DFT results

Within DFT (r2SCAN), Y4MgPd (space group F-43m) is found to have a magnetisation of 0.042 T and a spin polarisation at Fermi level of -20 %.